First-principles data

| formula | case | functional | remark | a_iso(¹¹⁵In) [MHz] | ¹¹⁵In HFCC (smallest-magnitude principal component) [MHz] | ¹¹⁵In hyperfine coupling tensor principal component (intermediate in magnitude) [MHz] | ¹¹⁵In HFCC (largest-magnitude principal component) [MHz] |
|---|---|---|---|---|---|---|---|
| InGaZnO4 in a low-density amorphous state at 5.53 g/cm³ | In atom (neighbours O at 2.07, 2.17, 2.20, 2.24 and 2.32 Å; nearest metal Ga at 3.09 Å; 2.11 Å from the defect) at an O vacancy (charge +1; the missing O was bonded to 2 In and 2 Ga; nearest metals Ga at 1.9 Å, In at 2.1 Å, Ga at 2.5 Å, In at 2.6 Å and Ga at 3.4 Å) | LAK on r²SCAN geometries | not checked against measurements; a learned potential made the glass; the isotropic part lacks core polarization; this form is never the stable one in HSE06 | 845 | 807 | 810 | 918 |